Q: What does PBEsol on r²SCAN geometries give for a primary Mg recoil in MgO in Fm$\bar{3}$m (bonded to 6 O, 184-atom cell at 0 K, kicked along [0.39 -0.47 -1], 32° from pointing at a bonded neighbour, on a line that passes 1.1 Å from the O atom 1.8 Å ahead, one trajectory after a recoil of 61.6 eV) (remark: not checked against measurements)?
A: The highest potential energy of any trajectory frame, referenced to the ideal crystal is 42.46 eV.

Q: What does HSE06 ΔSCF on r²SCAN geometries give for the vacancy–Ge complex (V$_{Si}$–Ge$_{Si}$) in beta-Si$_3$N$_4$ in P6$_3$/m (charge -2, on the N site with 3 Si at 1.73 Å, atom: Ge with 4 N at 1.80 to 1.88 Å, part of the defect) (remark: such values missed their lab check)?
A: The Ge 2p XPS chemical shift vs. Ge on the Si site (q = 0) is -0.77 eV.

Task: estimate the r2SCAN result for bcc Mo(110) roughened by 0.5 monolayer of its own atoms on random lattice sites and then with 3.6 Cl atoms per nm², deposited at random and annealed (mean of 2 samples, 112 Å² surface cell).
Answer: d(Mo–Cl), mean over bonds between added atoms and substrate 2.50 Å

Task: estimate the r2SCAN result for an H atom (neighbours Ga at 1.72 Å (which has 4 O), In at 1.93 Å (5 O); nearest O at 2.41 and 2.50 Å) at an O vacancy holding two H (charge +2; as one H on metal and a hydroxyl; the missing O was bonded to 2 In and 2 Ga; nearest metals Ga at 1.8 Å, In at 2.0 Å, Ga at 2.4 Å, In at 2.6 Å and In at 3.7 Å) in amorphous InGaZnO$_4$ generated with a cooling rate of 270 K/ps (remark: such values missed their lab check, which had only other elements; a learned potential made the glass).
Answer: ²H NMR quadrupolar coupling parameter C_Q 0.076 MHz and EFG asymmetry parameter η 0.05

Q: What does transition-state theory on rev-vdW-DF2//r²SCAN+rVV10 give for the reaction Hf(NMe2)4 → C8H23HfN4* + H* (by C-H scission; Hf(NMe2)4 = tetrakis(dimethylamido)hafnium) at a full inhibitor layer of 3-hexyne (bound by hexyne → C6H9* + ½ H2; 3.4 per nm²), less one molecule per cell, on clean W(110) surface (1.48 nm² cell, gas at 10 Pa) (remark: not checked against measurements; with estimated vibrations)?
A: The Arrhenius activation energy E$_a$ with the adsorbed state as initial state, T = 250 °C is 0.60 eV, the log10 of the first-order rate constant for reaction of the adsorbed species, in s⁻¹, at 250 °C is 2.7, the log10 of the reverse rate constant in s⁻¹ at 250 °C is 7.0 and the log10 of the probability of reaction per gas-surface collision at 250 °C is -10.5.

Task: estimate the PBEsol result for monoclinic (P21/c) Hf0.5Zr0.5O2 with Ga on 6.25% of the cation sites and compensating vacancies on 1.56% of the O sites (clamped to the polar phase's (001) plane at +2% biaxial strain, in its own lowest orientation, one quasi-random Hf15Zr15Ga2O63 cell) (remark: not checked against measurements).
Answer: shortest edge length of the pseudo-cubic unit cell 5.121 Å, intermediate pseudocubic lattice parameter 5.123 Å and longest pseudocubic lattice parameter 5.340 Å

Task: estimate the r²SCAN+rVV10 result for HfCl$_4$/Ge(111):Cl, with each top-layer Ge bonded to a single Cl (coverage 0.80 per nm², intact).
Answer: closest-contact distance between adsorbate Hf and surface Cl atoms not bonded to each other 4.35 Å and largest change in Hf-Cl bond length on adsorption 0.002 Å

Task: estimate the r²SCAN+rVV10 result for 1L-SnTe in the SnS-type phase (at -2% strain along the zigzag axis with the other axis held, uniform polarization reversal at fixed lattice, s is the path length over all atoms) (remark: not checked against measurements).
Answer: energy at reaction coordinate s = 0.03 Å with respect to the initial structure 0.9 meV per 4-atom cell, energy at reaction coordinate s = 0.08 Å with respect to the initial structure 4.0 meV per 4-atom cell, energy at reaction coordinate s = 0.11 Å with respect to the initial structure 7.0 meV per 4-atom cell, energy at reaction coordinate s = 0.15 Å with respect to the initial structure 9.6 meV per 4-atom cell and energy at reaction coordinate s = 0.2 Å with respect to the initial structure 10.9 meV per 4-atom cell

Q: What does HSE06-D3(BJ)//r²SCAN+rVV10 give for a neutral Sn atom on Si's site in clean Si(001)-2×1, with its top layer of Ge (2.36 nm² cell) (remark: r2SCAN+rVV10 missed its lab check)?
A: The segregation energy from the ninth to the second atomic layer, negative if favourable is -0.34 eV, the segregation energy from the ninth to the third atomic layer (between the dimer rows), negative if favourable is -0.25 eV, the energy change on moving the atom from the ninth to the third layer, beneath a dimer row is -0.06 eV, the E$_{seg}$, 9th → 4th layer, between dimer rows (negative if favorable) is -0.20 eV, the ΔE$_{seg}$ (L9 → L4, sub-dimer-row site), <0 favourable is 0.08 eV and the ΔE(9→6), negative when favorable is -0.02 eV.

Q: What does r2SCAN give for the vacancy–N complex (V$_{In}$–N$_{O}$) in bixbyite In$_2$O$_3$ (charge +4, C1 symmetry, atom: the defect's N, with 3 O as neighbours) (remark: further local modes may be missing)?
A: The largest principal self-force constant with all other atoms frozen is 83.5 eV/Å², the self-force constant along the middle principal axis with the rest of the lattice frozen is 63.1 eV/Å² and the on-site force constant along the softest direction (all other atoms fixed) is 23.3 eV/Å².

Task: estimate the r²SCAN+rVV10 result for the reaction Al-O + H2S → Al-SH + H-O of one molecule with one Al-O bond in Al$_2$O$_3$ (amorphous) (at one 1.75 Å bond picked as typical, with the attacked Al bonded to 4 O, and the leaving O to 3 Al at angles of 123° and 132° to the bond) (remark: this method missed its lab check on reaction energies; a learned potential made the glass; other bonds change too; the search is unsure in glasses with a metal; the attacked bond doesn't fully break).
Answer: ΔG$_r$ (T = 25 °C, p$_i$ = 1 bar for every gas) 3.77 eV, ΔG$_r$ (T = 400 °C, p$_i$ = 1 bar for every gas) 4.43 eV and ΔG$_r$ (T = 900 °C, p$_i$ = 1 bar for every gas) 5.26 eV

Q: What does optB88-vdW//rev-vdW-DF2 give for the reaction CH2CHCHCHCCH* → CHCHCHCHCCH* + H* on Al-terminated θ-CuAl2(001) (remark: not checked against measurements)?
A: The reaction energy at infinite separation of the adsorbed species is -0.15 eV.

Task: estimate the r2SCAN result for silver substituted for silicon at the (110) twin boundary in MnP-structured NiSi (1.47 solute atoms per nm²).
Answer: minimum Ag-Si distance 2.48 Å, minimum Ag-Ni distance 2.51 Å, Ag solute Bader net charge -0.14 e and solute-induced expansion normal to the boundary (relative to the clean boundary) 0.02 Å

Q: What does ωB97M-V/C-PCM//B3LYP-D4 give for the aqueous cleavage of the Si-N bond of Si(NH2)3-NHSi(NH2)3 (a cluster model of silicon nitride) by OH⁻ (3 further explicit waters, etchant at 1 mol/L, associative path) (remark: this method missed its lab check)?
A: The Gibbs energy of the fourth transition state relative to the separated reactants (Si-N breaks and 2 H transfers, 25 °C) is 87.5 kJ/mol and the Gibbs free energy change from the separated reactants to the product complex at 25 °C is -12.5 kJ/mol.

Q: What does r²SCAN+rVV10 give for the reaction GeCl4(g) → GeCl3* + Cl* (dissociative adsorption) at two bonded surface atoms (bare Si and bare Si) on otherwise hydrogen-terminated Si(110) surface (1.25 nm² cell)?
A: The transition-state interatomic distance of the Ge–Si bond made in the reaction is 3.74 Å, the transition-state interatomic distance of the Cl–Si bond made in the reaction is 2.45 Å, the TS bond length of the Ge–Cl bond that is cleaved is 2.25 Å and the lower bound on the magnitude of the imaginary frequency at the transition state is 97 cm^-1.

Q: What does PBEsol give for vacancy-compensated Gd-doped Hf$_{0.5}$Zr$_{0.5}$O$_2$ (monoclinic, P21/c) with 12.5% Gd on cation sites and 3.12% vacancies on O sites (clamped to the polar phase's (111) plane at +2% biaxial strain, in its own lowest orientation, one quasi-random Hf14Zr14Gd4O62 cell) (remark: not checked against measurements)?
A: The shortest edge length of the pseudo-cubic unit cell is 5.016 Å, the intermediate pseudocubic lattice parameter is 5.151 Å and the longest pseudocubic lattice parameter is 5.341 Å.

Task: estimate the ωB97M-V without VV10//ωB97X-D3(BJ) result for gaseous MoF5Cl (name: chloropentafluoromolybdenum).
Answer: dipole moment 1.00 D

Q: What does rev-vdW-DF2 give for cyclo[CH$_2$CH$_2$CH$_2$CHCH$_2$CH$_2$CHCH]* → cod* + H* on Ir(111) (cod: 1,5-cyclooctadiene) (remark: not checked against measurements)?
A: The reaction energy at infinite separation of the adsorbed species is -0.05 eV.

Q: What does rev-vdW-DF2 give for solid Ni(C12H28NP2Se)2 (C12H28NP2Se has SMILES CC(C)P(N=P([Se-])(C(C)C)C(C)C)C(C)C) (molecular crystal, space group P21/c, 2 formula units per primitive cell)?
A: The calculated density is 1.517 g/cm³ and the lattice parameter along the unique axis is 19.570 Å.

Task: estimate the DD-PBE0 on HSE06 geometries result for Si on Hf's site in HfSiO4 in I41/amd (charge +1, spin 1/2, about C1 symmetry, nucleus: Si with 4 O at 1.57 to 1.67 Å, 1.67 Å from the atom with the most spin) (remark: a lower, rearranged state exists; the isotropic part lacks core polarization).
Answer: isotropic part of the ²⁹Si hyperfine tensor 28.8 MHz and ²⁹Si anisotropic hyperfine parameter b (with A∥ = a + 2b) -0.89 MHz

Q: What does HSE06 + Boltzmann transport with a constant mean free path give for Zr$_2$InC MAX phase (r2SCAN structure) (remark: the same calculation in r2SCAN missed its lab check; the mean Hall coefficient's sign depends on the scattering that is assumed; so anisotropic that a polycrystal's value can lie far from the mean)?
A: The ordinary Hall coefficient for B ∥ a and ω$_{cτ}$ ≪ 1 at 295 K (R$_H$ < 0 for electrons) is 0.066 ×10⁻¹⁰ m³/C, the low-field ordinary Hall coeff. (295 K, B ∥ c, n-type negative) is 4.28 ×10⁻¹⁰ m³/C and the ordinary ⟨R$_H$⟩ (295 K, B → 0, orientation average) is 1.47 ×10⁻¹⁰ m³/C.

Q: What does ωB97X-D3(BJ) give for gaseous TiF4⁻ (doublet, anion of: titanium tetrafluoride)?
A: The Hirshfeld charge q(Ti) is 0.46 e, the charge on each fluorine atom by Hirshfeld partitioning is -0.36 e, the Hirshfeld spin population on the Ti atom is 0.91 and the Hirshfeld spin population per F atom is 0.02.

Q: What does LAK on r²SCAN geometries give for an O atom (bonded to 3 In and 1 Zn; 3.36 Å from the defect) at an O vacancy holding one H (charge +1; as H on metal; the missing O was bonded to 1 In and 3 Zn; nearest metals Zn at 1.8 Å, In at 2.1 Å, Zn at 2.4 Å, Zn at 2.4 Å and In at 3.6 Å) in amorphous multicomponent oxide with In, Ga and Zn cations in a mole ratio of 5:1:6 (remark: such values missed their lab check; a learned potential made the glass)?
A: The C_Q(¹⁷O) is 2.57 MHz.

Q: What does harmonic transition-state theory on RPBE//rev-vdW-DF2 give for the dissociation of adsorbed CH$_2$NCH$_2$ into adsorbed CH$_2$N and CH$_2$ on the Si-terminated NiSi$_2$(111) surface?
A: The log10 of the forward rate constant in s⁻¹ at 200 °C is 2.6, the log10 of the forward rate constant in s⁻¹ at 300 °C is 4.7, the log10 of the forward rate constant in s⁻¹ at 400 °C is 6.2 and the log10 of the reverse rate coefficient in s⁻¹ per surface site at 300 °C, for unit coverages of the reacting species is 3.3.